First-principles data

According to r2SCAN meta-GGA, an In atom (bonded to 5 O; 3.35 Å from the defect) at an O vacancy holding one H (charge -1; as H on metal; the missing O was bonded to 1 In, 1 Ga and 2 Zn; nearest metals Zn at 1.9 Å, Ga at 1.9 Å, In at 2.3 Å, Zn at 2.4 Å and Ga at 3.5 Å) in low-density amorphous structure of InGaZnO4 at 5.53 grams per cubic centimetre (remark: such values missed their lab check, which had only other elements; a learned potential made the glass; it may ionize in a larger cell; metals trap two of the electrons, and in HSE06 such forms are almost never as stable as charge +1) has a ¹¹⁵In NQCC (C_Q) of -96 MHz and a quadrupolar asymmetry of 0.83.